DFT results

Ruddlesden-Popper Ba2SnO4, +2% uniaxial strain along [110] by HSE06 → calculated min. direct gap 4.628 eV